When interstitial H atom in the vicinity of the a-ZrO<sub>2</sub>/a-Al<sub>2</sub>O<sub>3</sub> interface (on the a-ZrO<sub>2</sub> side, 2.8 Å from interface 1, bonds: 1 O at charge +1, 2 Zr at charge -1) is calculated with HSE06 hybrid DFT (remark: one site in one model; a metastable level; the glass itself may hold the carrier; the H stays a proton, with its electrons on the stack's own atoms; its depth differs with its charge; this method missed its lab check), the trap energy E<sub>T</sub> − E<sub>V</sub> for the +1/0 transition, with respect to the a-ZrO<sub>2</sub> valence band is 4.68 eV, the conduction band minimum of amorphous ZrO<sub>2</sub> minus the (+1/0) charge transition level is 0.39 eV, the trap energy E<sub>T</sub> − E<sub>V</sub> for the +1/0 transition, with respect to the a-Al<sub>2</sub>O<sub>3</sub> valence band is 4.71 eV and the conduction band minimum of amorphous Al<sub>2</sub>O<sub>3</sub> minus the (+1/0) charge transition level is 0.73 eV.